Q: What does HSE06 hybrid DFT give for a complex of substitutional Li on the Ga site and substitutional Li on the Ga site in monoclinic gallia?
A: The metastable transition level above valence band (-1/-2) is 2.19 eV, the metastable transition level below conduction band (-1/-2) is 2.00 eV, the metastable transition level above valence band (-2/-3) is 2.17 eV and the metastable transition level below conduction band (-2/-3) is 2.01 eV.

Q: What does r2SCAN with HSE06 band edges give for substitutional Te on the Sb site in MgTa$_{2}$Ir$_{3}$Sb$_{3}$ (space group Cc) (Wyckoff position 4a at (0.27, 0.42, 0.75), chemical potentials most favourable to the defect)?
A: The formation energy with Fermi level at valence band top (charge +1) is 0.44 eV and the formation energy with Fermi level at valence band top (charge 0) is 1.95 eV.

Task: estimate the HSE06 hybrid DFT result for substitutional F on the O site in strontium hydroxide (space group Pnma).
Answer: transition level above valence band (+1/-1) 4.21 eV and transition level below conduction band (+1/-1) 1.71 eV

Task: estimate the DD-RSH-CAM result for substitutional Ga on the Ge site in Ru$_{2}$Ge$_{3}$ (space group Pbcn) (Wyckoff position 8d at (0.17, 0.07, 0.59)).
Answer: transition level above valence band (0/-1) 0.00 eV and transition level below conduction band (0/-1) 0.64 eV

Task: estimate the r2SCAN with HSE06 band edges result for substitutional Al on the Ti site in Lu$_{2}$Ti$_{4}$O$_{11}$ (space group C2/c) (Wyckoff site 8f, x = 0.03, y = 0.48, z = 0.4) (remark: further charges may be stable).
Answer: emission width at 300 K (electron capture at charge 0) 0.72 eV

Task: estimate the r2SCAN with HSE06 band edges result for H in an interstitial position in SrZnAsF (space group P4/nmm).
Answer: transition level above valence band (+1/-1) 1.02 eV and transition level below conduction band (+1/-1) 0.48 eV

Q: What does r2SCAN with HSE06 band edges give for F on O's site in AuAsOS (space group P21) (site 2a at 0.08 -0.08 0.47, in the growth that favours it most)?
A: The formation energy with Fermi level at valence band top (charge +1) is -0.34 eV, the formation energy with Fermi level at valence band top (charge 0) is 1.13 eV and the formation energy with Fermi level at valence band top (charge -1) is 2.66 eV.

Q: What does HSE06 hybrid DFT give for the (012) surface of BaAu2P4 (space group Fddd) (ending in Au over P, from the bulk band edges)?
A: The ionization energy is 4.57 eV.

Task: estimate the r2SCAN meta-GGA result for CrRh$_{2}$Te$_{4}$(001) (space group C2/m) (terminated by Rh over Te and, on the other side, terminated by Te over Cr).
Answer: mean surface energy 0.77 J/m² and mean tensile surface stress averaged over directions 0.9 N/m

Q: What does r2SCAN+rVV10 with HSE06 band edges give for Cr in an interstitial position in cubic indium(III) phosphide (space group F$\bar{4}$3m) (remark: further charges may be stable)?
A: The zero phonon line (electron capture at charge +2) is 1.18 eV, the relaxation energy (electron capture at charge +2) is 0.16 eV, the mean phonon energy (electron capture at charge +2) is 32 meV, the lower bound on the Huang Rhys factor (electron capture at charge +2) is 5.0, the classical barrier to nonradiative capture (electron capture at charge +2) is 1.62 eV and the emission peak if radiative (electron capture at charge +2) is 1.02 eV.

Task: estimate the HSE06 hybrid DFT result for a native vanadium interstitial in scheelite-type scandium vanadate (space group I4$_{1}$/a) (remark: further charges may be stable).
Answer: transition level above valence band (+5/+3) 1.54 eV, transition level below conduction band (+5/+3) 2.44 eV, transition level above valence band (+3/+2) 2.19 eV, transition level below conduction band (+3/+2) 1.79 eV, transition level above valence band (+2/+1) 2.26 eV and transition level below conduction band (+2/+1) 1.71 eV

Q: What does r2SCAN+rVV10 give for BiSbTe$_{3}$(10$\bar{1}$) (space group P2$_{1}$/m) (terminated by Te over Te and Sb)?
A: The surface energy is 0.21 J/m².

Task: estimate the HSE06 hybrid DFT result for C on N's site next to a vacancy of Al in wurtzite AlN (space group P63mc) (remark: C_N–v_Al(+5) can rearrange into a lower defect; C_N–v_Al(+5) may not be converged; C_N–v_Al can rearrange into a lower defect; shallow levels aren't counted).
Answer: highest stable charge 5 e

Task: estimate the r2SCAN meta-GGA result for a complex of substitutional Ag on the Zn site and substitutional Mg on the Zn site in wurtzite zinc(II) oxide (space group P6$_{3}$mc).
Answer: binding energy (positive if they attract) (Ag_Zn(+1) + Mg_Zn(0) → Ag_Zn–Mg_Zn(+1)) -0.03 eV, binding energy (positive if they attract) (Ag_Zn(0) + Mg_Zn(0) → Ag_Zn–Mg_Zn(0)) 0.01 eV and binding energy (positive if they attract) (Ag_Zn(-1) + Mg_Zn(0) → Ag_Zn–Mg_Zn(-1)) 0.02 eV

Q: What does r2SCAN meta-GGA give for Nb$_{6}$RuPd(111) (space group Pm$\bar{3}$) (terminated by 3 Nb over Ru)?
A: The work function is 3.65 eV.

Task: estimate the r2SCAN meta-GGA result for Ta$_{6}$Mo$_{5}$Mn(011) (space group Immm) (terminated by Ta over Mo, Ta, Mo and Ta).
Answer: work function 3.74 eV